DFT results

r²SCAN predicts that Co$_7$P$_4$ (cobalt phosphide) (P-6m2, No. 187) has a bulk resistivity times mean free path along the axis where the product is largest of 36.5 ×10⁻¹⁶ Ω m². r²SCAN gives Sr2Au4Ga3Si (P-4m2) a bulk resistivity times mean free path along the axis where the product is largest of 69.4 ×10⁻¹⁶ Ω m². r²SCAN predicts that intermetallic Ca$_3$Au$_3$Zn$_2$ (Cmcm, No. 63) has a bulk resistivity times mean free path along the axis where the product is largest of 28.7 ×10⁻¹⁶ Ω m². r²SCAN predicts that ordered Y$_2$ZnIn$_{0.5}$Al$_{0.5}$ (R-3m, No. 166) has a bulk resistivity times mean free path along the axis where the product is largest of 35.2 ×10⁻¹⁶ Ω m². r²SCAN gives CaLaMg2In2 (P-3m1) a bulk resistivity times mean free path along the axis where the product is largest of 27.1 ×10⁻¹⁶ Ω m². r²SCAN gives intermetallic LaPd$_2$Pt (P4/mmm, No. 123) a bulk resistivity times mean free path along the axis where the product is largest of 20.2 ×10⁻¹⁶ Ω m². r²SCAN gives intermetallic PtCuAu$_2$ (R3m, No. 160) a bulk resistivity times mean free path along the axis where the product is largest of 12.8 ×10⁻¹⁶ Ω m². r²SCAN predicts that FeNb$_3$S$_6$ (iron niobium sulfide) (P6$_3$22, No. 182) has a bulk resistivity times mean free path along the axis where the product is largest of 144 ×10⁻¹⁶ Ω m². r²SCAN predicts that Sr3Pt2Au (Cmmm) has a bulk resistivity times mean free path along the axis where the product is largest of 24.0 ×10⁻¹⁶ Ω m². r²SCAN predicts that SrInGe (strontium indium germanide) (Pnma, No. 62) has a bulk resistivity times mean free path along the axis where the product is largest of 77.1 ×10⁻¹⁶ Ω m². r²SCAN gives SrRh$_3$B$_2$ (strontium rhodium boride) (P6/mmm, No. 191) a bulk resistivity times mean free path along the axis where the product is largest of 28.7 ×10⁻¹⁶ Ω m². r²SCAN gives intermetallic Sr$_2$Pd$_4$Ga$_3$Bi (P-4m2, No. 115) a bulk resistivity times mean free path along the axis where the product is largest of 42.2 ×10⁻¹⁶ Ω m². r²SCAN predicts that La3InO3 (C2/m) has a bulk resistivity times mean free path along the axis where the product is largest of 779 ×10⁻¹⁶ Ω m². r²SCAN predicts that TaCoSi (tantalum cobalt silicide) (Pnma, No. 62) has a bulk resistivity times mean free path along the axis where the product is largest of 75.7 ×10⁻¹⁶ Ω m². r²SCAN predicts that GeOZr$_3$ (Cmcm, No. 63) has a bulk resistivity times mean free path along the axis where the product is largest of 49.3 ×10⁻¹⁶ Ω m². r²SCAN gives Ca5Ni15B4 (P63/mmc) a bulk resistivity times mean free path along the axis where the product is largest of 31.2 ×10⁻¹⁶ Ω m².